Computed values

Crystal	Symmetry	Case	Method	Remark	Result
LiLu2RuO6	P21/c	-0.8% uniaxial strain along [010]	HSE06	without LO-TO splitting	ω_max(Γ) 717 cm-1
LaVO4	I41/a	-	PET-OMat-S+D3(BJ) (machine-learned potential)	-	κl,avg (300 K) 4.902 W/m-K; orientation-averaged phonon thermal conductivity at room temperature for isotopically pure material 4.905 W/m-K